Simulation summary

According to r²SCAN, SrHgO₂ in R-3m, No. 166 has an effective mass of holes in the a–b plane of 2.8 m₀ and a c-axis hole effective mass of 0.91 m₀.
According to r2SCAN shifted to the HSE06 gap, Ba₂MnS₃F₂ in Pnma, No. 62 has a computed excess of the optical onset over the energy gap of 0.61 eV, a photon energy at which the direct absorption coefficient reaches 10 μm⁻¹ of 1.55 eV and a theoretical maximum power conversion efficiency of a 0.5 μm thick solar cell from direct absorption of 17.9 %.
At the r2SCAN+U level, CrH₂P₃O₁₀ in P2₁/c, No. 14 shows a ΔH_f of -2.20 eV/atom.
At the r2SCAN+U shifted to the HSE06 gap level, Rb₄CuCo₂O₇ in P-1, No. 2 shows a photon energy at which the direct absorption coefficient reaches 1 μm⁻¹ of 2.91 eV, a computed excess of the optical onset over the energy gap of 0.09 eV, a photon energy at which the direct absorption coefficient reaches 10 μm⁻¹ of 3.44 eV, a linear absorption coefficient (direct transitions, 589 nm) of 0.00 per μm and a theoretical maximum power conversion efficiency of a 0.5 μm thick solar cell from direct absorption of 2.7 %.
According to r²SCAN, Zr3NiBi in P21/m has an average volume of zirconium atoms by Bader partitioning of 18.1 Å3, an average volume of nickel atoms by Bader partitioning of 18.5 Å3 and an average volume of bismuth atoms by Bader partitioning of 33.7 Å3.
According to r²SCAN, EuNi₆S₈ in R-3, No. 148 has a europium 5d occupation number per atom of 1.4, a europium 4f occupation number per atom of 6.8, a centroid of the occupied Eu 4f PDOS (E_F = 0) of -0.37 eV, a nickel 3d occupation number per atom of 8.7, a centroid of the occupied Ni 3d PDOS (E_F = 0) of -2.52 eV and a sulfur 3p occupation number per atom of 4.6.
At the r2SCAN+rVV10 level, NaCd2InTe4 in I-42m shows an effective mass of holes in the a–b plane of 0.76 m₀ and a c-axis hole effective mass of 0.54 m₀.
At the r²SCAN level, Ba3Zn5Sc2O11 in F-43m shows a shortest Zn–O distance of 1.92 angstrom, a shortest Sc–O distance of 2.13 angstrom and a shortest Ba–O distance of 2.74 angstrom.
At the r2SCAN+U+rVV10 level, V₃As₂O₉ in P4bm, No. 100 shows a ΔH_f of -2.05 eV/atom.
According to r2SCAN+rVV10, CsZnScTe₂Se in Cmcm, No. 63 has a V/N of 31.0 Å³/atom.
At the r²SCAN level, NiAl₅ in I4/mcm, No. 140 shows a bulk modulus B of 104 GPa.
At the r2SCAN shifted to the HSE06 gap level, Ag₅VS₄Cl₂ in Amm2, No. 38 shows a static refractive index n(0) of 2.87, an electronic part of the relative permittivity (ε_el) of 8.22, an index of refraction n for 589 nm light of 3.54, a double refraction at long wavelengths of 0.303, a 589 nm birefringence of 0.578 and a photon energy at which the direct absorption coefficient reaches 1 μm⁻¹ of 1.25 eV.